First-principles data

HSE predicts that the (110) surface of half-Heusler TiIrAs [F-43m] (8.3 Å film) (remark: doubtful: it includes the strain energy of another functional's geometry) has a surface formation energy of 1.95 J m⁻².